| formula | symmetry | functional | result |
|---|---|---|---|
| Hg5S4Cl2 | Cm | r²SCAN+rVV10 | theoretical minimum vertical band gap in the presence of SOC 0.45 eV |
| VMo4Si3 | I4/mcm | r2SCAN meta-GGA | L* (CIELAB colour) 78; CIE a* 2; CIE b* 0.00; C*_ab 2 |
| Ti5GeSb3 | P63/mcm | r2SCAN meta-GGA | unscreened plasma energy of the conduction electrons 2.35 eV; smallest eigenvalue of the unscreened plasma frequency tensor 2.15 eV; ħω of the lowest plasmon 17.99 eV; solar absorptance of an opaque sample 45 %; T_vis of a 10 nm film 29 %; width of the hyperbolic frequency range 0.00 eV |
| Ba3SrBi2S | Immm | HSE06 hybrid DFT | theoretical min. direct gap 1.06 eV; theoretical band gap with SOC 0.54 eV; theoretical minimum vertical band gap in the presence of SOC 0.54 eV |
| Y4Se5S | C2/m | r²SCAN+rVV10 | mean Y Bader volume 15.2 Å3; mean Se Bader volume 37.4 Å3; mean S Bader volume 29.7 Å3 |
| SrPt2Al3 | C2/m | r2SCAN meta-GGA | ΔH_f -0.96 eV/atom |
| ZnSe2O5 | Pbcn | r²SCAN + spin-orbit coupling | spin-orbit-induced spin splitting in the valence band 0.00 meV; linear spin-splitting coefficient for holes 0.00 eV Å; SOC-induced conduction-band spin splitting 0.00 meV; conduction band spin splitting parameter α_c 0.00 eV Å |
| MoPd2Ge3 | Pmc21 | r2SCAN meta-GGA | real part of the dielectric constant at a wavelength of 633 nm 8.4; ε″(633 nm) 22 |